DFT results

DFT (PBEsol) gives polar orthorhombic (Pca21) HfO2 with Mg on 6.25% of the cation sites and compensating vacancies on 3.12% of the O sites ((111) film at -2% biaxial strain, one quasi-random Hf30Mg2O62 cell, single domain, axis 1 the long one and 3 along the polarization as counted from fluorite) (remark: not checked against measurements) an elastic constant C44 of 79 GPa, an elastic constant C55 of 83 GPa and an elastic constant C66 of 107 GPa.

r2SCAN-D4/SMD//B3LYP-D4 predicts that the conversion of HF + TiF3(OSi(OH)3) to Si(OH)4 + TiF4 in water (undissociated molecules at 1 mol/L in pure water, no explicit solvent) (remark: checked against only a few measurements; the continuum hydrates HF too weakly) has a Gibbs energy of reaction at 25 °C of -30.7 kJ/mol.

r2SCAN+rVV10 gives the reaction Si-C + HBr → Si-Br + H-C of one molecule with one Si-C bond in a-SiC:H (42 at.% H, Si40C44H60) (mean over 3 typical bonds) (remark: barely checked against measurements; the glass is a bond-switching model; probably about 0.2 eV too low, to judge by coupled cluster on molecules; many such bonds gave no path; at some sites a higher saddle may lie on the way) a transition-state energy (relative to the free gas and the empty glass) of 2.53 eV and an activation barrier (from the molecule's lowest state beside the bond) of 1.04 eV.

r2SCAN on r2SCAN+rVV10 geometries gives an N atom (in C2H6N; bonded to 2 C, and to Ti of the surface) of the adsorbed product of the step Ta(NMe2)5 → Ta(NMe2)4* + NMe2* on bare (101) surface of anatase TiO2 (coverage 0.86 per nm²) (remark: the product may have lower forms) a Bader charge of N (ground state) of -1.20 e, a Bader charge of N (with the core hole, counting its charge) of -1.18 e and an adsorbate's gain of Bader electrons with the core hole (which overstates the charge transfer) of 0.39.

r2SCAN+rVV10//rev-vdW-DF2 gives the reaction Si3H8* + F* → SiH3SiH2SiH2* + HF* on Si-terminated ZrSi2(021) (axes c < a < b) (remark: not checked against measurements; an adsorbed state has a lower form, perhaps behind a barrier; a pose with a barely broken bond is lower) a reaction energy (each species adsorbed separately) of 0.16 eV.

ωB97M-V/C-PCM//B3LYP-D4 gives HOCl + SiH(OH)2(GeH3) → HCl + SiH(OH)2(OGeH3) (in water) (undissociated molecules at 1 mol/L in pure water, no explicit solvent) (remark: checked against only a few measurements) a Gibbs energy of reaction at 25 °C of -390.3 kJ/mol.

HSE06-D3//r2SCAN+rVV10 predicts that aniline adsorbed on GaN(10-10), with one F on each top Ga and one H on each top N (coverage 1.01 per nm², intact) (remark: not checked against measurements) has an adsorption energy (negative if bound) of -1.01 eV.

rev-vdW-DF2//r2SCAN+rVV10 predicts that the reaction Ni* + NH3(g) → Ni(NH3)* at a top Ni atom (originally bonded to 5 F) on NiF2(110) (1.20 nm² cell) (remark: not checked against measurements) has a reaction energy of the ligand's uptake of -1.73 eV.

DFT (PBEsol) predicts that the band of the antisymmetric deformation of CH3 bonded to Si (mixed with the antisymmetric deformation of CH3 bonded to Al; 4 modes per cell) at the reacting site after the step SiMe3* → SiMe2* + Me* (earlier: SiMe3(NMe2) dissociates at its bond to NMe2) on bare aluminum (111) substrate (1.1 nm² cell) (remark: such values missed their lab check in r2SCAN+rVV10; the product may have lower forms) has a harmonic wavenumber (intensity-weighted mean) of 1367 cm-1.

PBE0-D3(BJ)/SMD//B3LYP-D4 gives the aqueous cleavage of the Ga-O bond of GaCl2(H2O)-OGa(OH)2(H2O) (a cluster model of Ga2O3) by HF2⁻ (3 further explicit waters, etchant at 1 mol/L, a path on which the metal first binds the new group) (remark: this method missed its lab check; another path, with a much lower barrier, may be taken instead; the metal has fewer neighbors than in many solids, so may react far more easily than its film; the metal may hold too few waters; ωB97M-V's barriers on metals are below measured ones; forms with a further bridge, which can be much lower, were left out) a Gibbs energy barrier at 25 °C (largest rise from the reactants or any minimum reached first) of 36.1 kJ/mol and a log10 of the Eyring rate per bond in s⁻¹ (25 °C, 1 mol/L of etchant) of 6.5.

rev-vdW-DF2 gives the band of the bend of OH bonded to Si (mixed with the Si-O stretch of OH bonded to Si; motion of the slab's own bonds; 5 modes per cell) at the reacting site after the step O-SiMe3* + Si2Cl6 → O-Si(SiCl3)Cl2* + SiMe3Cl (earlier: SiMe3(NMe2) binds at O-H and loses NMe2 as HNMe2; SiCl3 = trichlorosilyl) on Q³ α-cristobalite SiO2(101) surface (4.9 SiOH nm⁻²) (1.6 nm² cell) (remark: such values missed their lab check in r2SCAN+rVV10; the product may have lower forms) a harmonic wavenumber (intensity-weighted mean) of 862 cm-1.

hybrid DFT (HSE06) predicts that a normal Si–Si bond plus 2 extra H atoms near the interface of SiO2 with Si0.5Ge0.5(001) pseudomorphically strained to Si (1.6 Å into the Si0.5Ge0.5 from interface 1) (remark: one site in one model; includes a wider rearrangement of the stack; its depth differs with its charge; not checked against measurements) has a passivation reaction energy (negative if exothermic) exchanging atoms with H2 molecules (Fermi level at mid-gap of Si0.5Ge0.5) of 0.19 eV.

DFT (LDA) gives P21/c HfO2 with 6.25% of the cations replaced by Ca and 12.5% by Nb (stress-free, one quasi-random Hf26Nb4Ca2O64 cell) (remark: not checked against measurements) a mean optical permittivity of 5.17.

optB88-vdW//rev-vdW-DF2 predicts that the reaction AlH(CH3)2Cl* + Cu* → Al(CH3)2Cl* + CuH* on Al/Cu-terminated η2-CuAl(001) (axes b < c < a) (remark: this method puts whole depositions too far uphill) has a reaction energy (each species adsorbed separately) of -0.36 eV.

r2SCAN + T-matrix and Boltzmann transport predicts that gold in an interstitial position (Au_i) in wurtzite AlN (charge +1, no free-carrier scattering, averaged over directions) (remark: this method missed its lab check on dopants that give free carriers; the defect's scattering is probably a little low; rough, as it's largely extrapolated to long waves; rough, as an atom is too loosely held to be harmonic) has a lattice thermal conductivity at 300 K (1e21 defects/cm³) of 17.6 W/(m K).

LAK on r2SCAN geometries predicts that an In atom (bonded to 5 O; 3.87 Å from the defect) at two interstitial H from a split H2 (charge 0; as one H on metal and a hydroxyl; the metals nearest to either H are Zn at 1.6 Å, Zn at 1.7 Å, In at 2.6 Å, Zn at 2.6 Å and In at 2.6 Å) in a-In-Zn-O (cation ratio In:Zn = 2:1) (remark: such values missed their lab check, which had only other elements; a learned potential made the glass) has a quadrupole coupling C_Q of ¹¹⁵In of -204 MHz.

r2SCAN on HSE06 geometries predicts that hafnium-site palladium (Pd_Hf) in monoclinic HfO2 (space group P21/c, no. 14) (charge +2, spin 1, about C1 symmetry, nucleus: O with 1 Pd at 2.10 Å and 3 Hf at 2.20 to 2.46 Å, 3.14 Å from the atom with the most spin) has a quadrupole coupling eQVzz/h of ¹⁷O of -5.25 MHz and a net spin on the atom (in its Voronoi cell) of 0.061 electrons.

r2SCAN on HSE06 geometries predicts that Ag on Al's site in α-Al2O3 (space group R-3c) (charge +1, spin 1/2, about C1 symmetry) has a net spin on all the Ag atoms of 0.34 electrons, a net spin on all the Al atoms of 0.00 electrons and a net spin on all the O atoms of 0.66 electrons.

optB88-vdW on rev-vdW-DF2 geometries predicts that an ordered monolayer of the thiol C6H5F9S (R-SH → RS* + ½ H2, R = 1H,1H,2H,2H-perfluorohexyl) on adsorbate-free Ta(110) surface (3.26 molecules per nm², 1 per cell) (remark: not checked against measurements) has a reaction energy per molecule (from the uncoated surface and the gas, negative if favourable) of -3.53 eV.

DFT (r2SCAN) predicts that a Zn atom (bonded to 4 O; to 5 O without the defect; 3.54 Å from the defect) at interstitial H (charge -1; as H on metal; nearest metals Zn at 1.6 Å, In at 1.9 Å, In at 2.8 Å, Ga at 3.1 Å and In at 3.4 Å) in amorphous In-Ga-Zn oxide (In:Ga:Zn = 3:2:1) (remark: such values missed their lab check; a learned potential made the glass; usually not the lowest form at this charge; includes a lasting rearrangement of the glass) has a quadrupole coupling C_Q of ⁶⁷Zn of 20.3 MHz and a field-gradient asymmetry η of 0.85.

DFT (r2SCAN) predicts that an In atom (bonded to 6 O; 3.61 Å from the defect) at an O vacancy with one H 3.1 Å away (charge -1; as H on metal; the missing O was bonded to 3 Ga; the metals nearest to the vacant site are Ga at 1.6 Å, Ga at 2.3 Å, Ga at 2.6 Å, Ga at 3.0 Å and Zn at 3.2 Å) in amorphous In-Ga-Zn oxide (In:Ga:Zn = 1:4:1) (remark: not checked against measurements; a learned potential made the glass; it may ionize in a larger cell; metals trap two of the electrons, and in HSE06 such forms are almost never as stable as charge +1; includes a lasting rearrangement of the glass; without the cell's charged background, about 0.2 eV higher per unit of positive charge; with the core hole its sign may differ) has an initial-state In 1s binding-energy shift (relative to its element's mean in the defect-free film) of -0.13 eV and an initial-state In 1s binding-energy shift (relative to the same atom without the defect) of 0.01 eV.

harmonic transition-state theory on rev-vdW-DF2 predicts that the reaction of adsorbed MoO2Br2 with adsorbed hydrogen to form adsorbed MoO2Br and adsorbed HBr on Mo/Si-terminated tetragonal MoSi2(110) (remark: this method missed its lab check on barriers; the saddle is mainly another motion than the bond's breaking) has a log10 of the forward rate constant in s⁻¹ (200 °C, per site at unit coverages) of -1.6, a log10 of the forward rate constant in s⁻¹ (300 °C, per site at unit coverages) of 1.2, a log10 of the forward rate constant in s⁻¹ (400 °C, per site at unit coverages) of 3.2 and a log10 of the backward rate constant in s⁻¹ (300 °C, per site at unit coverages) of 11.6.

r2SCAN with semicore states predicts that a Zn atom (bonded to 5 O at 1.93 to 2.41 Å) in In-Ga-Zn oxide (amorphous, 1:3:6 metal atomic ratio) (defect-free, quenched sample 6) (remark: such values missed their lab check; a learned potential made the glass) has a quadrupole coupling C_Q of ⁶⁷Zn of 18.7 MHz.

hybrid DFT (HSE06) gives a titanium–magnesium defect pair (Ti_Zr–Mg_Zr) in monoclinic ZrO2 (space group P21/c, no. 14) (in its lowest form at each charge) (remark: not checked against measurements) a transition level above valence band (0/-2) of 1.38 eV, a pressure coefficient of the transition level's height above the valence band (0/-2) of 4 meV/GPa and a pressure coefficient of the transition level's depth below the conduction band (0/-2) of -8 meV/GPa.